Computed values

When Ba-doped antipolar orthorhombic Pbca Hf0.5Zr0.5O2 with 3.12% Ba on the cation sites and 1.56% charge-compensating O vacancies on the O sites (in-plane lattice fixed to the polar phase's (111) plane at -2% biaxial strain, most stable orientation of this phase, one Zr16Hf15BaO63 special quasirandom structure) is calculated with LDA (remark: not checked against measurements), the energy relative to the polar Pca21 film is -27.7 meV per formula unit.
We ran RPBE//rev-vdW-DF2 on the reaction Ni(acac)2(g) + 4/3 Al(CH3)3(g) → Ni(s) + 4/3 Al(acac)(CH3)2(g) + 2/3 CH3C(CH2)OH(g) + 7/6 C2H4(g) + 1/3 CO2(g) (acac: acetylacetonate) (remark: this method missed its lab check, putting depositions too far uphill) and found that its electronic reaction energy is -1.96 eV, its reaction free energy with each gas at 1 bar (200 °C) is -2.72 eV, its reaction free energy with each gas at 1 bar (300 °C) is -2.88 eV and its reaction free energy with each gas at 1 bar (400 °C) is -3.03 eV.
When an O vacancy with 2 N in place of 2 O beside it near the interface of orthorhombic Hf0.5Zr0.5O2(100) on amorphous Al2O3 (at a depth of 0.0 Å in amorphous Al2O3 from interface 1) is calculated with HSE06 (remark: one site in one model; the defect moves or rebonds away from this site), the net spin moment (charge state -2) is 0.00 μB.
We ran HSE06 on copper substituting for silicon in β-SiC (3C polytype, charge -1, spin 1, about C3v symmetry, nucleus: Si with 4 C at 1.86 to 1.90 Å, 3.06 Å from the atom with the most spin, mean of 6 alike) (remark: the isotropic part lacks core polarization) and found that its principal ²⁹Si hyperfine value (smallest in size) is 3.86 MHz, its principal ²⁹Si hyperfine value (middle in size) is 5.46 MHz and its principal ²⁹Si hyperfine value (largest in size) is 5.72 MHz.